Task: estimate the phonons alone in r2SCAN, at 300 K result for CoPtO2 (No. 166).
Answer: electron λ_mfp (300 K, r2SCAN) 57.5 nm

Task: estimate the phonons alone in r2SCAN, at 300 K result for ThSbAs (No. 139).
Answer: electron λ_mfp (300 K, r2SCAN) 14.3 nm

Task: estimate the phonons alone in r2SCAN, at 300 K result for LuHfC2 (No. 166).
Answer: electron λ_mfp (300 K, r2SCAN) 11.0 nm

Task: estimate the phonons alone in r2SCAN, at 300 K result for MgPtTe (No. 216).
Answer: electron λ_mfp (300 K, r2SCAN) 12.2 nm